Computed values

| Crystal | Symmetry | System | Method | Result | measured |
|---|---|---|---|---|---|
| Mg3In2S6 | R3 | - | r²SCAN | r2SCAN-calculated ε_inf 4.44 | - |
| NaTl-type LiIn | - | - | r²SCAN | D_calc 5.08 g cm⁻³; energy relative to the most stable decomposition products 12 meV atom⁻¹; E_coh per atom 2.35 eV atom⁻¹; N(EF) 0.16 per eV per atom | density = 5.158 g/cm³ (single crystal, 293 K) |
| (001) Sc3AsTe surface | P2_1/m | - | r²SCAN+rVV10 | E_surf 1.0 J/m^2 | - |
| Ba2LuBiO6 | R-3 | - | r²SCAN0 | magnetic moment per atom 0.0 μ_B/atom | - |
| T2-MgAl2C2 | P-3m1 | - | r²SCAN+rVV10 | lattice contribution to the thermal conductivity along a at 300 K (Boltzmann transport, r2SCAN functional) 22.70 W/m·K; κL along b at 300 K (r2SCAN, phonon BTE) 22.70 W/m·K; c-axis phonon thermal conductivity κph at T = 300 K (Boltzmann transport equation, r²SCAN meta-GGA) 15.09 W/m·K; phonon mean free path at 50% cumulative lattice thermal conductivity at 300 K (BTE, r2SCAN) 31.9 nm; direction-averaged phonon thermal conductivity of the isotopically pure crystal at 300 K from the Boltzmann transport equation with r2SCAN 20.70 W/m·K; proportion of heat-carrying phonon scattering due to four-phonon interactions in an r2SCAN BTE calculation at 300 K 7.1 % | - |
| Mg2VN3 | Cmc2_1 | - | r²SCAN+rVV10 | calculated bandgap energy 2.2 eV | - |
| MnPt6Cu | Fm-3m | - | r²SCAN | average volume per atom 15 Å³ per atom | - |
| Th3In | Pm-3m | - | r²SCAN | magnetic moment per atom 0.0 μ_B/atom | - |
| La2MnTiO6 | P21/c | temperature: 300 | HSE | four-phonon scattering rate normalized to the total rate for heat-carrying phonons at 300 K (BTE at the HSE06 level) 6.0 %; phonon mean free path at which the normalized cumulative κL reaches 0.5 (BTE with HSE06, T = 300 K) 40.8 nm | - |
| AgZn2InS4 | I-42m | - | AMSET without the carriers' screening of phonons (r²SCAN's bands fitted to HSE06's, with spin-orbit coupling) | polar optical phonon (POP) fraction of intrinsic hole scattering at 900 K 93 %; best-to-worst-axis S²σ ratio at 900 K from AMSET, at the hole concentration that maximises the best-axis S²σ 1.0; p-type PF_max (AMSET, best axis, 900 K) 13.8 μW/(cm K²); electrical conductivity σ computed with AMSET for 10¹⁹ cm⁻³ hole doping at 900 K 7 S/cm; AMSET carrier mobility at a p-type doping level of 10¹⁹ cm⁻³ and T = 900 K 4 cm² V⁻¹ s⁻¹ | - |
| (10-14) Ta2Nb3Mo2 surface | R-3m | - | r²SCAN | E_surf 2.8 J/m^2 | - |
| In2GeTe | I-42d | - | Boltzmann equation in r²SCAN | fractional contribution of intermode tunnelling to κph at T = 300 K from the phonon Boltzmann equation in r2SCAN 1.78 %; ratio of κL in the most conductive direction to that in the least conductive at 300 K (Boltzmann transport, r²SCAN) 1.11; worst-direction phonon thermal conductivity kph at 300 K (Boltzmann transport, r2SCAN) 5.15 W/m·K; r2SCAN average phonon linewidth-to-frequency ratio at 300 K 1.0 %; isotropic average of the lattice thermal conductivity tensor at 300 K (Boltzmann transport, r2SCAN meta-GGA) 5.51 W/m·K | - |
| cubic boron arsenide | - | - | r²SCAN | λ (r2SCAN, 0.1 holes/atom) 0.37; r2SCAN ωln for hole doping of 0.1 per atom 48.4 meV; anisotropic Tc at a doping of 0.1 holes per atom (r2SCAN) 1.0 K; r2SCAN superconducting transition temperature at a doping of 0.1 holes per atom 1.1 K | - |
| layered lithium niobite | - | - | HSE06, of the electrons alone, at long wavelengths | birefringence Δn 1.337; refractive index (RI) 2.841 | - |
| KTlO2 | R-3m | - | r²SCAN+rVV10 | average volume per atom 15 Å³ per atom | - |
| CuGa2AsSe2 | I-4m2 | - | HSE | smallest HSE06 direct gap between the first and second conduction bands near the band edge (up to 5 eV) 1.52 eV | - |